Computed values

| compound | symmetry | system | theory | remark | isotropic ²⁷Al hyperfine coupling a [MHz] | axial ²⁷Al hyperfine coupling b (A∥ = a + 2b) [MHz] |
|---|---|---|---|---|---|---|
| α-aluminum(III) oxide | - | fluorine atom occupying an oxygen lattice site, charge 0, spin 1/2, about C2 symmetry, nucleus: Al with 6 O at 1.86 to 1.99 Å, 3.51 Å from the atom with the most spin, mean of 2 alike | PBEsol on HSE06 geometries | this charge is never the stable one; the isotropic part lacks core polarization | 29.5 | 0.53 |
| wurtzite AlN | P63mc | vacancy of N, charge +2, spin 1/2, about C3v symmetry, nucleus: Al with 4 N at 1.88 to 1.89 Å, 3.14 Å from the atom with the most spin | DD-PBE0 on HSE06 geometries | the isotropic part lacks core polarization | 9.33 | 0.39 |